r2SCAN on HSE06 geometries run on beta-Ga2O3, Ca_{Ga}-In_{Ga}, charge 0, spin 1/2, on the Ga site with 6 O at a mean 2.00 Å and the Ga site with 6 O at a mean 2.00 Å, about C1 symmetry finished: total spin-up minus spin-down population of the Ca atoms = 0.00 electrons, total spin-up minus spin-down population of the Ga atoms = -0.02 electrons, total spin-up minus spin-down population of the In atoms = 0.00 electrons, total spin-up minus spin-down population of the O atoms = 1.02 electrons
DFT-r2SCAN run on InGaZnO4 (amorphous, low density, 5.53 g/cm³), Ga atom (bonded to 4 O; 3.04 Å from the defect) at an O vacancy with one H 3.2 Å away (charge -1; as H on metal; the missing O was bonded to 3 In and 1 Ga; the metals nearest to the vacant site are Zn at 1.4 Å, In at 1.8 Å, In at 2.3 Å, Ga at 3.0 Å and Ga at 3.5 Å) (remark: such values missed their lab check; a learned potential made the glass; metals trap two of the electrons, and in HSE06 such forms are almost never as stable as charge +1; includes a lasting rearrangement of the glass) finished: ⁷¹Ga quadrupolar coupling constant C_Q = -7.1 MHz, quadrupole asymmetry parameter η = 0.52